DFT results

Pd2 Sn1 Y2 (P4/mbm, no. 127)
functional: r2SCAN
electrons per atom (filled shells, Y 4d): 2.0
band centre from the Fermi level (filled shells, Y 4d): -2.57 eV
electrons per atom (filled shells, Pd 4d): 9.3
band centre from the Fermi level (filled shells, Pd 4d): -3.49 eV
electrons per atom (filled shells, Sn 5s): 1.4
band centre from the Fermi level (filled shells, Sn 5s): -7.59 eV

Au1 Cu2 Sc6 (Immm, no. 71)
functional: r2SCAN
net moment: 0.07 μB/atom